mBJ run on NaLi2Sb (sodium lithium antimonide) (Fm-3m, no. 225), neutral Vac_Sb defect, supercell of 32 atoms (remark: doubtful: the moment doesn't fit the electron count, so bands are partly filled on this k-mesh) finished: net spin magnetic moment per cell = 0.778 Bohr magnetons, max. atomic spin moment m_s = 0.012 Bohr magnetons
DFT (LDA) run on ordered Ga0.625Al0.375P0.375As0.625 (P3m1, no. 156), neutral Al_P defect (site 2 of 3), supercell of 48 atoms finished: net spin magnetic moment per cell = 0.000 Bohr magnetons, max. atomic spin moment m_s = 0.000 Bohr magnetons
r²SCAN+rVV10 run on Mn2InTaO6 (manganese indium tantalum oxide) (R3, no. 146), Tl_In defect, sublattice concentration 1/4 finished: net spin magnetic moment per cell = 0.000 Bohr magnetons, max. atomic spin moment m_s = 4.300 Bohr magnetons
DFT-PBEsol run on GdCuO2 (P63/mmc), Ce substituting for Gd, 1 in 8 (remark: doubtful) finished: net spin magnetic moment per cell = 49.76 Bohr magnetons, max. atomic spin moment m_s = 6.774 Bohr magnetons
DFT (LDA) run on cubic CdSe (F-43m, no. 216), In_Cd defect, sublattice concentration 1/16 (remark: doubtful) finished: net spin magnetic moment per cell = 0.497 Bohr magnetons, max. atomic spin moment m_s = 0.059 Bohr magnetons
GAM run on ScInS3 (scandium indium sulfide) (Cc, no. 9), P_S defect (next to 2 In and 1 Sc), sublattice concentration 1/18 finished: net spin magnetic moment per cell = 0.998 Bohr magnetons, max. atomic spin moment m_s = 0.338 Bohr magnetons
PBEsol+U run on wolframite-type NiMoO4, Fe_Ni defect, sublattice concentration 1/4 (remark: not the ground state) finished: net spin magnetic moment per cell = 10 Bohr magnetons, max. atomic spin moment m_s = 3.706 Bohr magnetons
DFT-HSE06 run on stannite-type Cu2MnSnSe4, Sb_Sn defect, sublattice concentration 1/4 finished: net spin magnetic moment per cell = 19.5 Bohr magnetons, max. atomic spin moment m_s = 4.502 Bohr magnetons
r²SCAN+rVV10 run on In2GaAl4P7 (indium gallium aluminum phosphide) (Imm2, no. 44), Pb_In defect, sublattice concentration 1/4 (remark: doubtful) finished: net spin magnetic moment per cell = 0.333 Bohr magnetons, max. atomic spin moment m_s = 0.049 Bohr magnetons
DFT (LDA) run on MgPt3O6 (Cmmm), Sc substituting for Mg, 1 in 4 (remark: doubtful: the moment doesn't fit the electron count, so bands are partly filled on this k-mesh) finished: net spin magnetic moment per cell = 0.766 Bohr magnetons, max. atomic spin moment m_s = 0.049 Bohr magnetons
DFT-r2SCAN run on elpasolite Cs2NaYCl6, neutral Vac_Cs defect, supercell of 30 atoms (remark: doubtful: the moment doesn't fit the electron count, so bands are partly filled on this k-mesh) finished: net spin magnetic moment per cell = 0.836 Bohr magnetons, max. atomic spin moment m_s = 0.070 Bohr magnetons
DFT-r2SCAN run on Pb3TiSn2O9 (P3m1), neutral Pb vacancy (site 1 of 3), 30-atom cell finished: net spin magnetic moment per cell = 1.992 Bohr magnetons, max. atomic spin moment m_s = 0.185 Bohr magnetons